First-principles data

Formula & Symmetry & expt. & Theory & Result \\
\hline
Rb4Na2Pd3H6 & C2/m, monoclinic & - & r2SCAN & density 3.81 g/cm^3; signed distance to the hull of all other phases (positive above) 30 meV atom⁻¹; atomisation energy per atom 2.37 eV atom⁻¹ \\
Cs2YbCl4 & I4/mmm, tetragonal & - & r2SCAN+rVV10 & density 3.97 g/cm^3; signed distance to the hull of all other phases (positive above) 6 meV atom⁻¹; atomisation energy per atom 3.82 eV atom⁻¹ \\
Li5AlTe4 & P21/m & - & PBE+D3 & density 4.14 g/cm^3 \\
ScHfFe4 & F-43m, cubic & - & PBE & density 8.74 g/cm^3; signed distance to the hull of all other phases (positive above) -5 meV atom⁻¹; atomisation energy per atom 5.35 eV atom⁻¹; D(EF) 0.64 per eV per atom \\
Ca3Y4Te9 & R-3m, rhombohedral & - & r2SCAN & density 4.86 g/cm^3; signed distance to the hull of all other phases (positive above) 46 meV atom⁻¹; atomisation energy per atom 4.43 eV atom⁻¹ \\
LuAuTe2 & P3m1, trigonal & - & r2SCAN & density 8.65 g/cm^3; signed distance to the hull of all other phases (positive above) 130 meV atom⁻¹; atomisation energy per atom 3.95 eV atom⁻¹ \\
MnNi2 & Fd-3m, cubic & - & PBE & density 7.89 g/cm^3; signed distance to the hull of all other phases (positive above) 96 meV atom⁻¹; atomisation energy per atom 4.50 eV atom⁻¹; D(EF) 1.17 per eV per atom \\
Li6SiS4I2 & Cc & - & r2SCAN & density 2.59 g/cm^3; signed distance to the hull of all other phases (positive above) 30 meV atom⁻¹; atomisation energy per atom 3.52 eV atom⁻¹ \\
K2Cu3CoS4 & C222 & - & r2SCAN & density 3.94 g/cm^3; signed distance to the hull of all other phases (positive above) -6 meV atom⁻¹; atomisation energy per atom 3.72 eV atom⁻¹; D(EF) 0.21 per eV per atom \\
NaHg4F5 & Pmn2_1, orthorhombic & - & r2SCAN & density 8.88 g/cm^3; signed distance to the hull of all other phases (positive above) 50 meV atom⁻¹; atomisation energy per atom 2.36 eV atom⁻¹ \\
RbBe3H7 & P3m1 & - & r2SCAN+rVV10 & density 1.65 g/cm^3; atomisation energy per atom 2.68 eV atom⁻¹ \\
Li6TiO5 & I4mm, tetragonal & - & r2SCAN & density 2.69 g/cm^3; signed distance to the hull of all other phases (positive above) 22 meV atom⁻¹; atomisation energy per atom 4.78 eV atom⁻¹ \\
CsPb2InO6 & C2/m & - & r2SCAN+rVV10 & density 6.20 g/cm^3; signed distance to the hull of all other phases (positive above) 28 meV atom⁻¹; atomisation energy per atom 4.03 eV atom⁻¹ \\
LaZnI & P-3m1, trigonal & - & r2SCAN+rVV10 & density 5.68 g/cm^3; signed distance to the hull of all other phases (positive above) 7 meV atom⁻¹; atomisation energy per atom 3.47 eV atom⁻¹; D(EF) 0.66 per eV per atom \\
cesium silver bismuth chloride double perovskite & - & - & r2SCAN+rVV10 & density 4.29 g/cm^3; signed distance to the hull of all other phases (positive above) -18 meV atom⁻¹; atomisation energy per atom 3.16 eV atom⁻¹ \\
potassium trichlorostannate & Pnma, orthorhombic & - & r2SCAN+rVV10 & density 3.19 g/cm^3; signed distance to the hull of all other phases (positive above) 1 meV atom⁻¹; atomisation energy per atom 3.33 eV atom⁻¹ \\
neodymium tetraboride & P4/mbm, tetragonal & density = 5.83 g/cm³ (tetragonal) & PBE & density 5.77 g/cm^3; signed distance to the hull of all other phases (positive above) -72 meV atom⁻¹; D(EF) 0.10 per eV per atom \\
silicon dioxide & I-42d, tetragonal & SiO2 (amorphous, fused quartz glass): density = 2.2 g/cm³ (293 K); SiO2 (phase not stated): cohesive energy = 6.41 eV per atom & r2SCAN & density 2.36 g/cm^3; signed distance to the hull of all other phases (positive above) 26 meV atom⁻¹; atomisation energy per atom 6.45 eV atom⁻¹ \\
Y3Co6Sn5 & Immm & - & PBE & density 7.78 g/cm^3; signed distance to the hull of all other phases (positive above) 25 meV atom⁻¹; atomisation energy per atom 4.53 eV atom⁻¹; D(EF) 0.88 per eV per atom \\
SrPbRu2O6 & I4/mmm, tetragonal & - & r2SCAN & density 8.02 g/cm^3; signed distance to the hull of all other phases (positive above) 62 meV atom⁻¹; atomisation energy per atom 5.00 eV atom⁻¹; D(EF) 0.22 per eV per atom \\
Lu3InS6 & Fdd2, orthorhombic & - & r2SCAN & density 5.80 g/cm^3; signed distance to the hull of all other phases (positive above) 51 meV atom⁻¹; atomisation energy per atom 5.20 eV atom⁻¹ \\
magnesium silicide & I4/mmm, tetragonal & Mg2Si (Fm-3m): density = 1.95 g/cm³ & PBE & density 2.19 g/cm^3; signed distance to the hull of all other phases (positive above) 235 meV atom⁻¹; atomisation energy per atom 2.44 eV atom⁻¹; D(EF) 0.38 per eV per atom \\
(C3H7N2S3)(SCN) & P1, triclinic & - & r2SCAN+D4 & density 1.49 g/cm^3 \\
TlNbB2O6 & Pmn2_1, orthorhombic & - & r2SCAN+rVV10 & density 5.05 g/cm^3; signed distance to the hull of all other phases (positive above) 21 meV atom⁻¹; atomisation energy per atom 6.38 eV atom⁻¹ \\